DFT results

TaIr (#51) was studied in r2SCAN + spin-orbit coupling (remark: not checked against measurements; the lattice has imaginary phonons at 295 K in one or more functionals), where its Fermi surface area (both spin channels included) equals 32.4 Å⁻², its v$_{F}$ (Fermi-surface average) equals 4.94 ×10⁵ m/s and its DOS at E$_{F}$ equals 0.737 states/(eV atom).